compound	space group	system	method	change in mean ¹⁷O magnetic shielding with unit-cell volume [ppm per %]	max. shielding tensor span Ω(¹⁷O) [ppm]
rhombohedral ScAlB2O6	R-3	element: O	r2SCAN-L	-1.13	193